{"formula": "fluorite-type NiSi2", "case": "Hf atom occupying a Ni lattice site (HfNi), 1 in 8", "xc": "r2SCAN+rVV10", "density of states N(E) averaged over approximately E_F ± 0.4 eV [states/eV per atom]": 0.356}
{"formula": "InRhF6", "sg": "No. 148", "case": "Co atom occupying a Rh lattice site (CoRh), 1 in 4", "xc": "GGA-PBEsol", "cell spin magnetic moment [μ_B]": 4, "largest atomic spin magnetic moment [μ_B]": 2.924}